First-principles data

We ran HSE06 on a neutral vacancy on the Ga sublattice (site 3 of 4) in InGa$_{2}$P$_{3}$ [P3m1] (supercell of 36 atoms) (remark: doubtful) and found that its calculated largest energy gap near the Fermi level is 0.771 eV, its cell spin magnetic moment is 0.500 μB and its maximum local spin moment is 0.065 μB.

We ran HSE06 on vanadium incorporated on the Nb sublattice in foordite (SnNb$_{2}$O$_{6}$) (1 of 8 replaced) and found that its unit cell dimension a is 17.06 Å, its lattice constant b is 4.845 Å, its c-axis lattice parameter is 5.585 Å, its average distance from the dopant site to its 6 nearest neighbors is 1.932 Å and its relative variation of the volume per atom is -1.249 %.

We ran MACE-MPA-0 (machine-learned potential) on LiCdTi2Al2Ga2 [Fmm2] and found that its polycrystalline transverse sound velocity is 3.327 km s⁻¹ and its θ$_{D}$^el is 434.9 K.

When the (11-20) surface of YbZn2As2 [P-3m1] (8.3 Å film) is calculated with r²SCAN, the surface energy is 0.79 J m⁻².

When the (010) surface of Hf5C4N [Immm] (6.9 Å film) is calculated with optB88-vdW (remark: doubtful), the E$_{vac}$ − E$_{F}$ is 3.73 eV.

When Si incorporated on the As sublattice (site 1 of 2) in Al$_{3}$PAs$_{2}$ [P6$_{3}$mc] (1 of 16 replaced) is calculated with HSE06 (remark: doubtful: it includes the strain energy of another functional's geometry), the energy of substitution is 2.58 eV.

We ran GGA-PBEsol on ordered Sc$_{2}$Te$_{2.25}$Se$_{0.75}$ [Pm] and found that its atomic volume is 24.1 A^3/atom.

When rock-salt TaC [Fm-3m] is calculated with HSE06, the N(E) within ~0.4 eV of E$_{F}$ is 0.249 states/eV per atom.

When ordered ScTe$_{0.5}$Se$_{0.5}$(11$\bar{2}$0) [P6$_{3}$/mmc] (thickness t = 7.8 Å) is calculated with HSE06, the calculated energy gap is 0.00 eV.

When Ga$_{6}$AlAs$_{4}$Sb$_{3}$ [Cm] is calculated with HSE06, the calculated energy gap between occupied and unoccupied states is 0.132 eV.

We ran r²SCAN on Fe$_{5}$CoNi$_{4}$ [P4/mmm] and found that its total magnetic moment per atom is 1.86 Bohr magnetons per atom.

We ran HISS on S substituting for N in HfTi3C2N2 [R-3m] (1 in 8) and found that its N(E) within ~0.4 eV of E$_{F}$ is 0.222 states/eV per atom.

We ran LDA on Bi incorporated on the As sublattice (site 2 of 6) in ordered In$_{0.375}$Ga$_{0.625}$P$_{0.25}$As$_{0.75}$ [Cm] (1 of 18 replaced) and found that its calculated energy gap between occupied and unoccupied states is 0.000 eV.

We ran GGA-PBEsol on V$_{2}$RhPd$_{2}$(110) [I4/mmm] (thickness t = 5.7 Å) and found that its N(E) within ~0.2 eV of E$_{F}$ is 1.177 states/eV per atom.

When Li$_{6}$Sn$_{2}$SiF$_{18}$ [P3] is calculated with r2SCAN+D3(BJ), the electron effective mass m* is 0.97 m_e.

We ran HSE06 on Tl incorporated on the Al sublattice in Ti$_{4}$Al [C2/c] (1 of 6 replaced) (remark: doubtful: it includes the strain energy of another functional's geometry) and found that its energy of substitution is 1.05 eV.

We ran MACE-MPA-0 (machine-learned potential) on WSnS$_{3}$Se(110) [Imm2] (thickness t = 5.1 Å) and found that its surface energy is 0.25 J m⁻².

We ran r2SCAN+SOC on HfRhGe(10$\bar{1}$0) [P$\bar{6}$2m] (thickness t = 17.0 Å) (remark: doubtful: it includes the strain energy of another functional's geometry) and found that its surface energy is 2.39 J m⁻².

When Sr2BiSbO4BrCl [Pm] is calculated with MACE-MPA-0 (machine-learned potential), the polycrystalline transverse sound velocity is 1.831 km s⁻¹ and the θ$_{D}$^el is 214.8 K.

When In substituting for Rh in SrRhPF [P4/nmm] (1 in 8) is calculated with r²SCAN, the N(E) within ~0.4 eV of E$_{F}$ is 0.352 states/eV per atom.

We ran HSE06 on ordered Cd$_{0.5}$Zn$_{0.5}$GeO$_{3}$(001) [C2/c] (thickness t = 5.3 Å) and found that its valence band maximum below the vacuum level is 8.03 eV.

We ran r²SCAN on Al$_{6}$P$_{2}$As$_{3}$Sb [Pmm2] and found that its unit cell dimension a is 4.028 Å, its lattice constant b is 4.028 Å and its c-axis lattice parameter is 17.06 Å.

When La$_{2}$GaTe(001) [Cmcm] (thickness t = 4.4 Å) is calculated with GGA-PBEsol, the surface energy is 0.87 J m⁻².

We ran r²SCAN on Zn incorporated on the Au sublattice in BaAuCu [P$\bar{6}$m2] (1 of 8 replaced) and found that its energy of substitution is 1.10 eV.

We ran rev-vdW-DF2 on Ir incorporated on the Pt sublattice in A15 Mo$_{3}$Pt (dopant: Ir, 25%) (remark: doubtful) and found that its N(E) within ~0.4 eV of E$_{F}$ is 1.051 states/eV per atom.

When a neutral vacancy on the Sb sublattice (site 2 of 3) in ordered Ga$_{0.25}$Al$_{0.75}$As$_{0.625}$Sb$_{0.375}$ [Cm] (supercell of 48 atoms) is calculated with r²SCAN, the average outward movement of the atoms coordinating the defect site is -0.344 Å and the largest displacement of a host atom is 0.586 Å.

When the (11-20) surface of LiBaBi [P63/mmc] (9.9 Å film) is calculated with r²SCAN, the calculated energy gap is 0.85 eV.

When As incorporated on the N sublattice (site 1 of 4) in Hf$_{4}$ZrCN$_{4}$ [I4mm] (1 of 20 replaced) is calculated with optB88-vdW, the N(E) within ~0.4 eV of E$_{F}$ is 0.272 states/eV per atom.

We ran HISS on Sc6As5Se [C2/m] and found that its N(E) within ~0.4 eV of E$_{F}$ is 0.150 states/eV per atom.

We ran HSE06 on Sr$_{2}$PtSn$_{6}$(10$\bar{1}$0) [P$\bar{3}$m1] (thickness t = 11.6 Å) (remark: doubtful: it includes the strain energy of another functional's geometry) and found that its surface energy is 0.40 J m⁻².

When YSeF(11$\bar{2}$0) [P6$_{3}$/mmc] (thickness t = 5.9 Å) is calculated with GGA-PBEsol, the valence band maximum below the vacuum level is 5.67 eV.

We ran vdW-DF-C09 on an atomically thin sheet of Al$_{2}$Te$_{5}$ [C2/m] (1-layer-thick film) and found that its valence band maximum below the vacuum level is 4.87 eV.